[r2SCAN] CuCo3Mg2O6 (Pm) (remark: not the ground state): volume = 10 Å3/atom
[v2-sregTM] V2TiC2 (11-20) (R-3m), slab thickness = 10.3 Å: N(E) within ~0.2 eV of EF = 0.602 states/eV per atom